Simulation summary

crystal & symmetry & system & theory & result \\
\hline
triclinic CuWO$_4$ & - & (001) biaxial strain, ε = +1.2% & DFT (r2SCAN) & density of states within about 0.4 eV of the Fermi energy 0.355 states/eV per atom; strain energy E$_s$ 2.051 meV atom⁻¹; mean in-plane stress σ$_∥$ (positive = tensile) 2.654 GPa \\
Al$_4$Zr$_2$C$_5$ & #166 & under uniaxial strain of +1.5% in the [1-100] direction, other dimensions fixed & DFT (PBEsol) & density of states within about 0.4 eV of the Fermi energy 0.175 states/eV per atom; strain energy E$_s$ 3.042 meV atom⁻¹; longitudinal stress in uniaxial tension (+) or compression (−) 5.516 GPa \\
MgCu$_7$S$_5$Se$_3$ & #156 & (0001) biaxial strain, ε = +0.5% & hybrid DFT (HSE06) & density of states within about 0.4 eV of the Fermi energy 0.610 states/eV per atom \\
MoWZr$_2$S$_8$ & #156 & - & HSE06+D3(BJ) & density of states within about 0.4 eV of the Fermi energy 0.155 states/eV per atom \\